With HSE12, we obtain for AlGa₂AsSe₃ (010) in #8 (9.7 Å thick film) (remark: doubtful: the cell's symmetry or starting geometry may have kept it from a lower structure) an ionization energy of 6.03 eV.
With r²SCAN, we obtain for Cu₂TlKCl₄ (010) in #23 (11.0 Å thick film) an ionization energy of 5.90 eV.
With HSE, we obtain for Al₃InAs₃Sb (112̄0) in #160 (6.3 Å thick film) an ionization energy of 5.53 eV.
Calculations on a freestanding sheet of ordered MoS₀.₅Te₁.₅ in #12 (4-layer slab) with r²SCAN+rVV10 yield an ionization energy of 4.51 eV.
With HISS+SOC, we obtain for a (001)-oriented slab of NbRhO₄ (about 13 Å thick, orientation given in the ordered crystal's axes, with sulfur in place of the outermost oxygen) an ionization energy of 6.77 eV.
Calculations on CsBF₄ (010) in #62 (8.7 Å thick film) with HSE yield an ionization energy of 9.92 eV.
Calculations on the (001) surface of AgPbAsS3 in P21/c (7.3 Å film) with TASK yield an ionization energy of 5.18 eV.
With HISS+SOC, we obtain for ordered MgS₀.₅Te₀.₅ (112̄0) in #160 (6.4 Å thick film) an ionization energy of 6.23 eV.
Calculations on Al₃AsSb₂ (100) in #119 (8.5 Å thick film) with HSE yield an ionization energy of 5.32 eV.
Calculations on AgAsO₃ (110) in #12 (16.3 Å thick film) with GGA-PBEsol yield an ionization energy of 6.13 eV.
Calculations on RbICl (100) in #2 (4.6 Å thick film) with HSE yield an ionization energy of 6.16 eV.
Calculations on a sheet of Hf2ZrS2Se4 with HISS yield an ionization energy of 6.73 eV.
Calculations on the (001) surface of TiMnO4 in P2/c (4.9 Å film) with GGA-PBEsol (remark: not the ground state) yield an ionization energy of 6.28 eV.
Calculations on CaRbSb (100) in #129 (8.0 Å thick film) with GGA-PBEsol yield an ionization energy of 3.54 eV.
With rev-vdW-DF2, we obtain for a freestanding sheet of NbTeSeI₂ in #12 (1-layer-thick film) an ionization energy of 5.02 eV.
With HSE, we obtain for NbK₃O₂S₂ (110) in #42 (13.7 Å thick film) an ionization energy of 5.88 eV.
With GGA-PBEsol, we obtain for ordered InAs₀.₅Sb₀.₅ (110) in #122 (8.9 Å thick film) an ionization energy of 4.75 eV.
With r²SCAN, we obtain for Sc₂YN₃ (100) in #129 (9.8 Å thick film) an ionization energy of 3.14 eV.
Calculations on Hg₂Cd₃S₂Te₃ (112̄0) in #160 (4.4 Å thick film) with HSE yield an ionization energy of 5.88 eV.
Calculations on K₂GeF₆ (110) in #225 (8.7 Å thick film) with GAM yield an ionization energy of 8.49 eV.
Calculations on ZrTl₂Br₆ (110) in #12 (11.9 Å thick film) with TM (remark: doubtful: the cells may differ in a second way, such as a distortion that only some of them made, so their differences needn't come from the stated change) yield an ionization energy of 6.84 eV.
Calculations on Au₂Rb₂SeTe (010) in #38 (3.5 Å thick film) with GGA-PBEsol (remark: doubtful: the cells may differ in a second way, such as a distortion that only some of them made, so their differences needn't come from the stated change) yield an ionization energy of 4.16 eV.
Calculations on SnAu₂SrS₄ (100) in #23 (12.9 Å thick film) with r²SCAN yield an ionization energy of 5.85 eV.
With HISS, we obtain for ZnBeTe₂ (010) in #8 (6.2 Å thick film) an ionization energy of 6.09 eV.